First-principles data

Within transition-state theory on optB88-vdW//r²SCAN+rVV10, the reaction N-H* + MoCl5 → N-MoCl4* + HCl on amorphous Si3N4 surface with 4.3 F atoms and 4.3 NH groups per nm² (supercell area 1.16 nm², p_gas = 10 Pa) (remark: r2SCAN+rVV10 missed its lab check on sticking probabilities; its edge-sharing tetrahedra may be unusually reactive; one patch of a glass that a learned potential made; the slab has a lower form) is found to have a log10 of the net rate per site in s⁻¹, ignoring competing reactions (150 °C) of 1.4, a log10 of the net rate per site in s⁻¹, ignoring competing reactions (250 °C) of 1.0, a log10 of the net rate per site in s⁻¹, ignoring competing reactions (350 °C) of 0.8 and a log10 of the net rate per site in s⁻¹, ignoring competing reactions (450 °C) of 0.6.